First-principles data

Q: What does DFT-PBEsol give for Mg2Hg4Se5S [No. 8] (remark: doubtful: it relaxed to a cell whose proportions differ from the given one's by over 8%)?
A: The transverse speed of sound in a polycrystal is 1.495 km/s and the elastic Debye temperature is 166.7 K.

Q: What does DFT-PBEsol give for MoAu6Zn [No. 123]?
A: The transverse speed of sound in a polycrystal is 1.145 km/s and the elastic Debye temperature is 151.8 K.

Task: estimate the DFT-r2SCAN result for BaLi2HfSe3S [Cm].
Answer: transverse speed of sound in a polycrystal 1.749 km/s and elastic Debye temperature 195.4 K

Task: estimate the DFT-PBEsol result for Ag2Cd2I3Cl3 [No. 8].
Answer: transverse speed of sound in a polycrystal 1.045 km/s and elastic Debye temperature 114.2 K

Task: estimate the DFT-PBEsol result for LuCuOS [No. 67].
Answer: transverse speed of sound in a polycrystal 2.121 km/s and elastic Debye temperature 287.0 K

Q: What does PET-OMat-S (machine-learned potential) give for Hg2MnZnS2Se2 [No. 8] (remark: not the ground state)?
A: The transverse speed of sound in a polycrystal is 1.639 km/s and the elastic Debye temperature is 186.5 K.

Task: estimate the PET-OMat-S (machine-learned potential) result for Nb6CuAg3 [No. 38].
Answer: transverse speed of sound in a polycrystal 2.353 km/s and elastic Debye temperature 302.6 K

Q: What does DFT-PBEsol give for K3Ag2AuCl6 [No. 12]?
A: The transverse speed of sound in a polycrystal is 0.690 km/s and the elastic Debye temperature is 70.15 K.